DFT results

According to r²SCAN, C11b WSi2 with Mo substituted on W sites at the (103)[010] symmetric tilt grain boundary (substituting for W on the boundary plane, one solute atom per 1.00 nm²) (remark: not checked against measurements) has a ΔE_seg from a substitutional site in bulk WSi2 (negative = attractive) of -0.02 eV.